With r²SCAN+rVV10, we obtain for a substrate-free (11-20) slab of 8 cation planes cut from hexagonal La2O3 (space group P-3m1) (indices for (a, b, c) = (3.9, 3.9, 6.1) Å, 2 H2O(ads) per 41 Å² on each side) (remark: not checked against measurements) a mean bond length of O bound to 4 cations (at the surface) of 2.49 Å, a mean Bader charge of O bound to 4 cations (at the surface) of -1.40 e, a mean bond length of OH bound to 2 cations (at the surface) of 2.60 Å, a mean Bader charge of OH bound to 2 cations (at the surface) of -0.78 e, a mean bond length of OH bound to 3 cations (at the surface) of 2.52 Å and a mean Bader charge of OH bound to 3 cations (at the surface) of -0.74 e.